Calculated properties

tetragonal Ga$_{3}$Rh$_{4}$La$_{2}$Ge in P$\bar{4}$m2
functional: r²SCAN
mean Bader charge (La): 1.62 e
mean Bader charge (Rh): -0.97 e
mean Bader charge (Ga): 0.21 e
mean Bader charge (Ge): -0.01 e

Sr2MgS3 in Pnma
functional: r²SCAN
electron mass (along b): 0.36 m_e
electron mass (along a): 0.53 m_e
electron mass (along c): 0.76 m_e

Sc2ZrAg in Imm2
functional: r²SCAN
reflectance (450 nm): 56 %
reflectance (550 nm): 55 %
reflectance (633 nm): 56 %
reflectance (650 nm): 56 %

tetragonal InIrRhZr in I$\bar{4}$m2
functional: r²SCAN
formation energy: -0.8 eV/atom

C14H17N3O3 in P-1
functional: r2SCAN+rVV10
nearest neighbours (C–O): 1.41 Å

C18H11BrCl2N2O in P-1
functional: r2SCAN+rVV10
mean electron effective mass: 3.60 m_e

VW3Cr2 in P4/mmm
functional: r²SCAN
interband ε2 (3 eV): 24
interband ε2 (5 eV): 23

orthorhombic Co$_{6}$MnTi$_{5}$ in Cmmm
functional: r²SCAN
field gradient Vzz (Mn): 0.35 ×10²¹ V/m²
field gradient's asymmetry (Mn): 0.04
quadrupole coupling size (Mn): 2.82 MHz
highest NQR line (Mn): 0.844 MHz

monoclinic ZnAuNi in Cm
functional: r²SCAN
permittivity at 633 nm (ε1): -5.4
permittivity at 633 nm (ε2): 18

tetragonal YScAs$_{2}$O$_{8}$ in I$\bar{4}$m2
functional: GW (G0W0@r2SCAN)
theoretical least direct gap: 6.96 eV
quasiparticle weight at valence top: 0.78
quasiparticle weight at conduction bottom: 0.82
theoretical band gap with spin-orbit coupling: 6.96 eV
theoretical least direct gap with spin-orbit coupling: 6.96 eV

trigonal Fr$_{2}$SeF$_{6}$ in P$\bar{3}$m1
functional: HSE06
theoretical band gap: 5.5 eV

hexagonal Sc$_{2}$Y$_{3}$Ge$_{3}$ in P6$_{3}$/mcm
functional: r²SCAN
bulk modulus: 80 GPa

cubic W$_{5}$Nb$_{3}$ in Im$\bar{3}$m
functional: r²SCAN
bulk modulus: 266 GPa

Sr3Pd2Al4 in C2/m
functional: r²SCAN
width of hyperbolic range: 0.00 eV
mean interband ε2 from 800 to 2500 nm: 35

rhombohedral K$_{2}$PoO$_{6}$H$_{6}$ in R$\bar{3}$
functional: r²SCAN
electron mass (in the ab plane): 0.84 m_e
electron mass (along c): 0.63 m_e

hexagonal RhSc$_{6}$As$_{2}$ in P$\bar{6}$2m
functional: r²SCAN
reflectance (450 nm): 34 %
reflectance (550 nm): 34 %
reflectance (633 nm): 46 %
reflectance (650 nm): 47 %

LaWB4 in Pbam
functional: r²SCAN
electron density of states mass: 1.6 m_e
effective density of conduction states at 300 K: 5.3e+19 per cm³
distance to the next conduction band: 0.00 eV
hole mass: 0.50 m_e
hole density of states mass: 1.6 m_e
effective density of valence states at 300 K: 5.1e+19 per cm³

tetragonal Ru$_{5}$FeZr$_{2}$B$_{2}$ in P4/mbm, 99Ru Mössbauer effect
functional: r²SCAN
mean isomer shift against Ru metal: -0.15 mm/s

LuAgSe2 in P-3m1
functional: r2SCAN shifted to the HSE06 gap
refractive index at long wavelengths: 2.80
electronic permittivity: 7.85
refractive index at 589 nm: 3.11
birefringence at long wavelengths: 0.012
birefringence at 589 nm: 0.022
onset of direct absorption at 1 per μm: 2.61 eV

Pr₈CoGa₃ in No. 186
functional: r²SCAN
electrons per atom (filled shells, Pr 5d): 2.2
band centre from the Fermi level (filled shells, Pr 5d): -1.51 eV
electrons per atom (filled shells, Co 3d): 7.8
band centre from the Fermi level (filled shells, Co 3d): -1.95 eV
electrons per atom (filled shells, Ga 4s): 1.2
band centre from the Fermi level (filled shells, Ga 4s): -6.05 eV

tetragonal GaRh$_{5}$Mg$_{2}$P$_{2}$ in P4/mbm
functional: r²SCAN
theoretical band gap: 0.0 eV

rhombohedral ZrEuAs$_{2}$ in R$\bar{3}$m
functional: r²SCAN
quadrupole coupling size (Zr): 8.49 MHz
highest NQR line (Zr): 2.55 MHz
field gradient Vzz (As): -1.29 ×10²¹ V/m²
field gradient's asymmetry (As): 0.00
quadrupole coupling size (As): 9.68 MHz
highest NQR line (As): 4.84 MHz

tetragonal PtIr$_{3}$Rh$_{12}$ in P4/mmm
functional: r²SCAN
mean Bader basin volume (Rh): 13.4 Å³
mean Bader basin volume (Ir): 15.3 Å³
mean Bader basin volume (Pt): 15.9 Å³

monoclinic Al$_{2}$Sr$_{3}$Si$_{4}$ in C2/m
functional: r²SCAN
plasma frequency: 3.73 eV
rms Fermi velocity: 6.08 ×10⁵ m/s
resistivity times mean free path: 22.5 ×10⁻¹⁶ Ω m²
lowest plasma frequency: 2.38 eV
highest plasma frequency: 4.72 eV
resistivity times mean free path along best axis: 14.9 ×10⁻¹⁶ Ω m²

hexagonal Co$_{3}$TiB$_{2}$ in P6/mmm
functional: r²SCAN
plasma frequency: 3.98 eV
rms Fermi velocity: 3.62 ×10⁵ m/s
resistivity times mean free path: 12.0 ×10⁻¹⁶ Ω m²
lowest plasma frequency: 2.44 eV
highest plasma frequency: 5.97 eV
resistivity times mean free path along best axis: 5.66 ×10⁻¹⁶ Ω m²

C14 Laves phase Cr$_{2}$Ti
functional: r²SCAN
mean Bader charge (Ti): 1.27 e
mean Bader charge (Cr): -0.64 e

rhombohedral Co$_{3}$Fe$_{2}$ in R$\bar{3}$m
functional: r²SCAN
reflectance (450 nm): 50 %
reflectance (550 nm): 47 %
reflectance (633 nm): 51 %
reflectance (650 nm): 52 %

monoclinic InRb$_{3}$Br$_{6}$ in P2$_{1}$/c
functional: r2SCAN+rVV10
volume: 37 Å³/atom

Mg$_{2}$Er Laves phase
functional: r²SCAN
interband ε2 (3 eV): 9.6
interband ε2 (5 eV): 5.0

C22H16Cl2CuN8O8 in P-1
functional: r2SCAN+rVV10
electron density of states mass: 16 m_e
effective density of conduction states at 300 K: 1.6e+21 per cm³
distance to the next conduction band of its spin: 0.68 eV
distance to the conduction bottom of the other spin: 0.64 eV
hole density of states mass: 15 m_e
effective density of valence states at 300 K: 1.5e+21 per cm³

monoclinic Al$_{2}$Y$_{4}$P in C2/m
functional: r²SCAN
elastic constant (C46): 8.6 GPa

Hf in R-3m
functional: r²SCAN
colour CIELAB (L*): 79
colour CIELAB (a*): -1
colour CIELAB (b*): 3
colour CIELAB (C*): 3